Calculated properties

Task: estimate the HSE06 hybrid DFT result for a substitutional Ni impurity at the Si site in zinc-blende silicon carbide (ground-state structure at each charge state q) (remark: it may have changed its form; not checked against measurements).
Answer: E_form(ε = +1%) − E_form(ε = 0), uniaxial σ ∥ [110], q = +1, E_F = E_V, lowest-energy orientation -26 meV

Task: estimate the HSE06 hybrid DFT result for a substitutional In dopant in cubic diamond (carbon) (ground-state structure at each charge state q) (remark: it may have changed its form).
Answer: E_form(ε = +1%) − E_form(ε = 0), uniaxial σ ∥ [110], q = +1, E_F = E_V, lowest-energy orientation -413 meV